Within r2SCAN, Li5H4F [No. 160] is found to have an ε∞ of 2.73, a frequency of the softest optical mode at the Brillouin-zone center of 113 cm^-1, a top of the phonon spectrum at Γ with the LO–TO correction applied of 1166 cm^-1 and an average frequency ω_avg of the polar lattice vibrations of 537 cm^-1.
Within r2SCAN, rock-salt NaCl [Fm-3m] is found to have an ε∞ of 2.41, a lowest optic-mode frequency ω_opt,min of 171 cm^-1, a top of the phonon spectrum at Γ with the LO–TO correction applied of 260 cm^-1 and a ν(Na) for oscillation in unison with its own images of 160 cm^-1. When it is measured, the electronic permittivity is 2.25 (cubic).
NaAgSc2S4 [No. 166] was studied in r2SCAN, where its ε∞ equals 6.50, its lowest optic-mode frequency ω_opt,min equals 35 cm^-1, its top of the phonon spectrum at Γ with the LO–TO correction applied equals 374 cm^-1 and its ν(Ag) for oscillation in unison with its own images equals 54 cm^-1.
Within r2SCAN, CsBF4 [No. 141] is found to have an ε∞ of 1.93, a lowest optic-mode frequency ω_opt,min of 30 cm^-1, a top of the phonon spectrum at Γ with the LO–TO correction applied of 1138 cm^-1 and a Reststrahlen band width (Re ε < 0) within 770–1250 cm⁻¹ of 58 cm^-1.